Simulation summary

Calculations on MnCaAsBr (space group #25) with PBEsol (remark: not the ground state) yield a density of electronic states g(E) within roughly 0.2 eV on either side of the Fermi level of 0.227 states/eV per atom, a mean carrier speed at the Fermi energy of 2.944 10⁵ m/s, a spin polarization P close to the Fermi level of -27.27 % and a maximum local spin moment of 4.255 μB.
Calculations on ordered Ga$_{0.5}$Al$_{0.5}$Bi (space group #26) with r²SCAN (remark: doubtful) yield a density of electronic states g(E) within roughly 0.2 eV on either side of the Fermi level of 0.022 states/eV per atom.
With PBEsol, we obtain for Al$_{5}$Ni (space group #12) (+3% biaxial strain in the (001) plane) a density of electronic states g(E) within roughly 0.2 eV on either side of the Fermi level of 0.406 states/eV per atom and a ⟨σ$_{∥}$⟩ (tension positive) of 3.971 GPa.
Calculations on NiPtGeSi (space group #31) (-1.5% uniaxial strain along [010]) with PBE yield a density of electronic states g(E) within roughly 0.2 eV on either side of the Fermi level of 0.262 states/eV per atom.
Calculations on delta-NbN (on the lattice of HfN) with r²SCAN yield a density of electronic states g(E) within roughly 0.2 eV on either side of the Fermi level of 0.526 states/eV per atom.
Calculations on Ti$_{2}$LaCsS$_{6}$ (space group #187) (at 1.5 GPa) with LDA yield a density of electronic states g(E) within roughly 0.2 eV on either side of the Fermi level of 0.292 states/eV per atom.
With PBE+D3(BJ), we obtain for NbSeTe (space group #164) a density of electronic states g(E) within roughly 0.2 eV on either side of the Fermi level of 0.995 states/eV per atom, a C$_{11}$ of 121.9 GPa, a C$_{12}$ of 34.42 GPa, a C$_{13}$ of 18.36 GPa, a C$_{33}$ of 61.09 GPa and a C$_{44}$ of -6.98 GPa.
Calculations on Zr$_{2}$NbO$_{6}$ (space group #164) (+2.4% biaxial strain in the (0001) plane) with PBEsol (remark: doubtful: the average over energy may be far from the value at the Fermi level itself, and can even change the other way) yield a density of electronic states g(E) within roughly 0.2 eV on either side of the Fermi level of 0.653 states/eV per atom.